LaCu3 (Cmcm), (010) surface
functional: the study of adsorption in HSE06+D4 (starting from r²SCAN's structures)
H adsorption energy (HSE06+D4): -0.70 eV

Gd3SnO (Pnma)
functional: r2SCAN
density ρ: 8.74 g/cm3
energy relative to competing phases: 94 meV per atom
cohesive energy: 5.23 eV atom⁻¹
DOS at the Fermi level: 0.47 per eV per atom

Co₃Ge₂ (R3̄m, No. 166)
functional: r2SCAN
V/N: 13.0 Å3/atom

Ta₂NbPt₃ (Pmma, No. 51), (111) surface
functional: r2SCAN
E_surf: 2.52 J m⁻²

Sc₄SiN₃ (P6₃/mmc, No. 194)
functional: r2SCAN
density ρ: 3.93 g/cm3
energy relative to competing phases: 70 meV per atom
cohesive energy: 6.18 eV atom⁻¹
DOS at the Fermi level: 0.14 per eV per atom

Zr₃ZnN (Cmcm, No. 63)
functional: r2SCAN
density ρ: 6.85 g/cm3
energy relative to competing phases: -55 meV per atom
cohesive energy: 5.68 eV atom⁻¹
DOS at the Fermi level: 0.67 per eV per atom

Mg₄NiPb (P4/nbm, No. 125), (102) surface, non-spin-polarized
functional: r2SCAN
E_surf: 0.69 J m⁻²

ZrTiMo (I4mm, No. 107)
functional: r2SCAN
V/N: 18.5 Å3/atom